Calculated properties

PET-OMat-S+D3(BJ) (machine-learned potential) gives Hf₅GeN₈ (space group R3̄m, No. 166) a bulk elastic modulus of 210 GPa.
PET-OMat-S (machine-learned potential) gives Ag₂P₂TeS₅ (space group Cm, No. 8) a bulk elastic modulus of 11 GPa.
DFT (PBEsol) predicts that ScInAlGaO₆ (space group R3, No. 146) has a bulk elastic modulus of 184 GPa.
PET-OMat-S (machine-learned potential) predicts that diindium pentatelluride (space group I4/m, No. 87) has a bulk elastic modulus of 15 GPa.
DFT (PBE) predicts that the cadmium zinc selenide Cd₃ZnSe₄ (space group Pmm2, No. 25) has a bulk elastic modulus of 47 GPa.
SevenNet-0 (machine-learned potential) gives PtPdGeSi (space group P2₁/m, No. 11) a bulk elastic modulus of 127 GPa.
DFT (PBE) predicts that TiNbRu₂ intermetallic (space group P4/mmm, No. 123) has a bulk elastic modulus of 226 GPa.
DFT (PBE) predicts that SnSiGe₂O₈ (space group P1̄, No. 2) has a bulk elastic modulus of 220 GPa.
MACE-MPA-0 (machine-learned potential) predicts that Al₈PAs₇ (space group Cm, No. 8) has a bulk elastic modulus of 86 GPa.
DFT (r2SCAN) predicts that SnSiGe₂ (space group P4̄m2, No. 115) has a bulk elastic modulus of 68 GPa.
DFT (PBE) gives Ti₂MnCo intermetallic (space group P4/mmm, No. 123) a bulk elastic modulus of 178 GPa.
DFT (r2SCAN) gives SiGeN₂O (space group P2₁, No. 4) a bulk elastic modulus of 103 GPa.
DFT (PBE) predicts that Ga2TeS2 (space group P1) has a bulk elastic modulus of 27 GPa.
DFT (PBE) predicts that Al3Ag (space group Pm-3m) has a bulk elastic modulus of 82 GPa.
PET-OMAD-S (machine-learned potential) gives SnSi4C5 (space group Cm) a bulk elastic modulus of 193 GPa.
PET-OMat-S (machine-learned potential) predicts that Al5GaP2As4 (space group Cm) has a bulk elastic modulus of 70 GPa.
SevenNet-0 (machine-learned potential) gives SnSiGeC₃ (space group Cm, No. 8) a bulk elastic modulus of 170 GPa.
PET-MAD-S 1.6 (machine-learned potential) gives Zn₅S₄Se (space group Imm2, No. 44) a bulk elastic modulus of 72 GPa.
PET-OMat-S (machine-learned potential) predicts that Pt3PdSi2 (space group C222) has a bulk elastic modulus of 186 GPa.
MACE-MPA-0+D3(BJ) (machine-learned potential) predicts that Al₄TeSSe₂ (space group P3m1, No. 156) has a bulk elastic modulus of 28 GPa.
PET-OMAD-S (machine-learned potential) gives Ti₃Mo₃Ga₄ intermetallic (space group Amm2, No. 38) a bulk elastic modulus of 166 GPa.
MEAM (force field) predicts that MnFeCo₂ intermetallic (space group Imm2, No. 44) has a bulk elastic modulus of 192 GPa.
MACE-MPA-0+D3(BJ) (machine-learned potential) predicts that In₂Ga₆Se₅S₃ (space group P3m1, No. 156) has a bulk elastic modulus of 31 GPa.
DFT (LDA) predicts that the magnesium zinc oxide MgZnO₂ (space group P4̄m2, No. 115) has a bulk elastic modulus of 145 GPa.
DFT (LDA) predicts that RhCo (space group Pmmn) has a bulk elastic modulus of 270 GPa.
PBE+D4 gives the indium aluminum phosphide In₄AlP₅ (space group R3m, No. 160) a bulk elastic modulus of 69 GPa.
PET-OMAD-S+D3(BJ) (machine-learned potential) gives La₃YGe₂I₄ (space group Pm, No. 6) a bulk elastic modulus of 28 GPa.
PET-MAD-S 1.6 (machine-learned potential) predicts that MgCd₂C₃N₆ (space group C2/m, No. 12) has a bulk elastic modulus of 95 GPa.
PET-MAD-S 1.6 (machine-learned potential) predicts that the yttrium scandium indium nitride YScIn₂N₄ (space group Pmm2, No. 25) has a bulk elastic modulus of 182 GPa.
MACE-MPA-0 (machine-learned potential) predicts that Hf₈B₃NO₄ (space group R3̄m, No. 166) has a bulk elastic modulus of 162 GPa.
PET-OMat-S+D3(BJ) (machine-learned potential) predicts that the indium aluminum arsenide In₄AlAs₅ (space group I4̄m2, No. 119) has a bulk elastic modulus of 57 GPa.
PET-MAD-S 1.6 (machine-learned potential) predicts that the calcium cadmium zinc antimonide CaCdZnSb₂ (space group P3m1, No. 156) has a bulk elastic modulus of 44 GPa.